{"formula": "cesium silver mercury selenide CsAgHgSe2", "sg": "I-4m2", "xc": "r²SCAN", "V/N [Å3/atom]": 29.4}